r²SCAN+U run on AgCuFeO₄ in C2/m finished: E_above_hull = 104 meV per atom, ρ_calc = 5.91 g/cm3